Simulation summary

ZrO2(-111) (monoclinic, fluorinated surface, 18.0 F/nm²), reaction Zr* + F* + CH3OH(g) → Zr(OCH3)* + HF(g) at a top Zr atom (originally bonded to 6 F; already out on the surface, 6.4 Å from its lattice site), for a reconstructed variant of the surface, lateral cell area 1.33 nm² by r2SCAN+rVV10 (remark: not checked against measurements; includes a rearrangement of the surface; the surface has many rebuilt forms, and lower ones may exist; the surface is metastable, as it has a lower form) → reaction energy of the ligand's uptake 0.01 eV